Simulation summary

Calculations on MoNb₂Hf (space group F-43m, #216) with r²SCAN yield a lattice constant a of 6.613 Å. With optB88-vdW, we obtain for Ga₄In₂TeS₃Se₂ (space group Cm, #8) an electron effective mass of 0.24 m_e.